alpha-Al2O3, Au interstitial defect (Au_i), charge 0, spin 1/2, about C1 symmetry, nucleus: Au with 3 O at 2.13 to 2.23 Å and 4 Al at 2.28 to 2.41 Å, part of the defect and with the most spin
functional: DD-PBE0 on HSE06 geometries
remark: transition-metal guests' couplings missed their lab check; this charge is never the stable one
isotropic ¹⁹⁷Au hyperfine coupling a: 1886 MHz
axial ¹⁹⁷Au hyperfine coupling b (A∥ = a + 2b): 2.73 MHz